monolayer PbSnSeTe in the SnS structure (Sn, Se above, Pb, Te below), relaxed from a polar start by r2SCAN+rVV10 (remark: not checked against measurements; another form is lower than the polar one) => lattice parameter (armchair) 4.680 Å, zigzag-direction cell parameter 4.395 Å, thickness measured from the bottom atomic plane to the top atomic plane 2.90 Å, polar displacement of the metal atoms along the armchair direction 0.322 Å, in-plane P_2D 235 pC/m, out-of-plane electrostatic potential difference Δφ, vacuum above minus below -0.402 V
monolayer SiGeSeTe in the SnS structure (Si, Se above, Ge, Te below), relaxed from a polar start by DFT (PBEsol) (remark: not checked against measurements; another form is lower than the polar one) => lattice parameter (armchair) 4.221 Å, zigzag-direction cell parameter 3.989 Å, thickness measured from the bottom atomic plane to the top atomic plane 2.78 Å, polar displacement of the metal atoms along the armchair direction 0.322 Å, out-of-plane electrostatic potential difference Δφ, vacuum above minus below -0.350 V
Janus monolayer of SnS-type PbSnTe2 with the SnTe half above and the PbTe half below, relaxed from a polar start by DFT (PBEsol) (remark: not checked against measurements; it has no polar well) => lattice parameter (armchair) 4.517 Å, zigzag-direction cell parameter 4.517 Å, thickness measured from the bottom atomic plane to the top atomic plane 3.22 Å, polar displacement of the metal atoms along the armchair direction -0.002 Å, out-of-plane electrostatic potential difference Δφ, vacuum above minus below -0.267 V